We ran r2SCAN+rVV10 on rock salt gallium monotelluride [Fm-3m, no. 225] and found that its width of the transparency window above the lowest plasmon is 0.00 eV, its hyperbolic bandwidth is 0.00 eV, its C*ab is 11, its CIE 1976 lightness (L*) is 82, its CIELAB a* is -11 and its b* is 0.00.
We ran r2SCAN+rVV10 on TaSb [P63/mmc] and found that its net spin moment is 0.0 Bohr magnetons per atom.